We ran transition-state theory on r²SCAN+rVV10 (no better than guessing on published processes) on the initial uptake of tetrakis(dimethylamido)hafnium with no inhibitor on TiN(111) with a full O layer on the sites of the next N layer and one third of the O terminated by H, versus amorphous HfO2 (6.7 OH/nm²) (under 10 Pa of precursor) (remark: this method missed its lab check on sticking probabilities; first steps on ideal surfaces, not a film's selectivity; one patch of a glass that a learned potential made; this approach missed its lab check on selectivity; uptake on oxidised TiN may be too high) and found that its log₁₀(r(oxidised TiN)/r(HfO2)), T = 150 °C is 0.0, its log₁₀(r(oxidised TiN)/r(HfO2)), T = 250 °C is 0.0 and its log₁₀(r(oxidised TiN)/r(HfO2)), T = 350 °C is 0.0.